First-principles data

Compound; Symmetry; System; Method; Remark; Result; observed
orthorhombic lead scandium tantalate (Pb₂ScTaO₆); Amm2; neutral tantalum-on-lead antisite defect, 30-atom cell; DFT-PBE; doubtful; "M_tot per cell 0.353 Bohr magnetons; maximum local spin moment 0.099 Bohr magnetons"; -
Mg5S4Te; R-3m; (11-20) surface, 5.7 Å film; MACE-MPA-0 (machine-learned potential); -; specific surface energy 0.70 J/m²; -
monoclinic zinc metastannate (ZnSnO₃); C2/m; (001) surface plane, 6.0 Å film; DFT-PBE; -; specific surface energy 0.61 J/m²; -
rutile magnesium fluoride; -; (001) surface plane, 4.6 Å film; HSE06@PBE; -; EA 1.70 eV; -
tetragonal TlInSe2; I4/mcm; Mg substituting for Tl, 25% Mg; LAK; -; "M_tot per cell 1 Bohr magnetons; maximum local spin moment 0.099 Bohr magnetons"; -
Sn2S3Te; R-3m; P substituting for S, 1 in 12; DFT (LDA); -; substitution energy 1.73 eV; -
Pb2SnSe3; P-3m1; Au substituting for Sn, 1 in 4; DFT-PBE; -; "unit-cell edge length a 4.304 Å; cell length c 10.65 Å; average distance from the dopant site to its 6 nearest neighbors 2.921 Å; lattice volume change on a per-atom basis -2.986 %"; -
tetragonal RuCoAl₂; P4/mmm; (110) surface plane, 10.3 Å film; DFT (LDA); -; work function 5.06 eV; -
Ru2CoSn; Fm-3m; (110) surface, 8.8 Å film; DFT-PBE; -; work function 4.54 eV; -
tetragonal LuTiSi; P4/nmm; neutral interstitial oxygen, 24-atom cell, from the pure elements; DFT-PBE; -; ΔE_f -4.43 eV; -
SnGe2SiO8; Pm; -; MACE-MPA-0 (machine-learned potential); doubtful: the cell and its end members may not have kept one structure; enthalpy of mixing ΔH_mix from the P2/m end members Ge₃SiO₈ and Sn₃SiO₈ 27.39 meV atom⁻¹; -
zinc-blende beryllium telluride; -; bismuth atom occupying a tellurium lattice site, 1 in 16; RPBE+D3; -; "calculated largest gap near E_F 2.713 eV; calculated E_LUMO − E_HOMO 0.000 eV"; undoped BeTe (F-43m): band gap 2.8 eV (indirect)
tetragonal ordered Nb₀.₅Ta₀.₅C; P4/mmm; (110) surface plane, 6.7 Å film; PET-MAD-S 1.6 (machine-learned potential); -; specific surface energy 1.55 J/m²; -
rhombohedral Sn₂CGe; R3m; (112̄0) surface plane, 5.8 Å film; DFT (LDA); -; EA 4.41 eV; -
orthorhombic PdSeS; Pca2₁; (100) surface plane, 5.7 Å film; HSE03; -; work function 5.21 eV; -
Co2Si-type dinickel germanide; -; -; PET-OMat-S (machine-learned potential); -; volume per atom 11.9 A^3/atom; -
cubic MgCu₄Sn; F4̄3m; neutral copper monovacancy, 24-atom cell, from the pure elements; DFT-PBEsol; -; ΔE_f 1.19 eV; -
Na3LiS4; P3m1; N substituting for S (site 4 of 8), 4.17% N; DFT-PBEsol; -; "M_tot per cell 1 Bohr magnetons; maximum local spin moment 0.401 Bohr magnetons"; -
trigonal ordered MoSe₀.₅Te₁.₅; P3m1; arsenic atom occupying a tellurium lattice site (site 3 of 3), 1 in 12; rev-vdW-DF2; -; "calculated largest gap near E_F 0.350 eV; calculated E_LUMO − E_HOMO 0.000 eV"; -
W3MoS5TeSe2; Pm; -; GFN1-xTB (tight binding); doubtful: it relaxed to a cell whose proportions differ from the given one's by over 8%; "hole eff. mass (directional harmonic avg.) 1.312 m₀; Hill-averaged shear modulus G_H 43.25 GPa; aggregate Young's modulus Y (VRH) 106.3 GPa; maximum zone-centre phonon frequency ω_max of the modelled cell 432.2 cm⁻¹; isotropic Poisson ratio (VRH) 0.229"; -
niobium carbide (NbC); -; (001)-cut slab, about 9 Å thick, with In for the outermost Nb; DFT-PBEsol; -; work function 3.56 eV; -
orthorhombic SnSeS; Imma; -; PBE+D3(BJ); -; incompressibility 38 GPa; -
beta-SbO2; C2/c; Ge substituting for Sb (4-fold site), 1 in 12; DFT-PBE; -; "M_tot per cell 1 Bohr magnetons; maximum local spin moment 0.648 Bohr magnetons"; -
rhombohedral ordered InTe₀.₅Se₀.₅; R3m; antimony atom occupying a selenium lattice site, 1 in 7; PBE+D3(BJ); -; calculated E_LUMO − E_HOMO 0.000 eV; -